DFT results

Task: estimate the r2SCAN result for MnNi3Al2 (space group P-3m1).
Answer: density of states within about 0.4 eV of the Fermi level 0.511 states/eV per atom, spin polarisation near the Fermi level -24.41 % and largest spin moment on one atom 3.715 μB

Q: What does r2SCAN give for Ca1 Hf9 Mg2 O3 (space group P-3m1)?
A: The density of states within about 0.4 eV of the Fermi level is 0.601 states/eV per atom.